Calculated properties

[vdW-DF3-opt1] rhombohedral Zr4CN3 (R-3m, #166), at 3 GPa: volume = 12.0 Å³ per atom
[HSE06] tetragonal MgNi2Al (P4/mmm, #123), +0.75% uniaxial strain along [110]: volume = 12.8 Å³ per atom
[HSE06] rhombohedral Cd4N2BrI (R-3m, #166): volume = 19.6 Å³ per atom
[r2SCAN0] triclinic Na4Sn2Se3STe2 (P1, #1): volume = 33.6 Å³ per atom
[SCAN+rVV10] CdB2ZrS3O3 (P1): volume = 16.6 Å³ per atom
[r²SCAN] cubic Fr2LuAgBr6 (Fm-3m, #225), -0.75% uniaxial strain along [110]: volume = 35.2 Å³ per atom
[vdW-DF3-opt2] cubic ordered PtAl0.75Ga0.25 (Im-3m, #229): volume = 14.6 Å³ per atom
[r2SCAN+D3(BJ)-ATM] rhombohedral rubidium hexafluorobromate (R-3m, #166), +3% biaxial strain in the (10-10) plane: volume = 16.9 Å³ per atom